Calculated properties

bare W(110) versus amorphous SiO2 with 4.1 OH per nm², initial uptake of (cyclopentadienyl)tris(dimethylamido)hafnium after the inhibitor 1,3-dimethylimidazol-2-ylidene (100 Pa; a full layer wherever it stays), precursor at 10 Pa by transition-state theory on r2SCAN+rVV10 (no better than guessing on published processes) (remark: this method missed its lab check on sticking probabilities; first steps on ideal surfaces, not a film's selectivity; one patch of a glass that a learned potential made; the slab has a lower form; this approach missed its lab check on selectivity; uptake on SiO2 may be too high; uptake on W(110) is rough) => log10 of the uptake rate on W(110) over that on SiO2 (150 °C) -22.4, log10 of the uptake rate on W(110) over that on SiO2 (250 °C) -20.3, log10 of the uptake rate on W(110) over that on SiO2 (350 °C) -18.7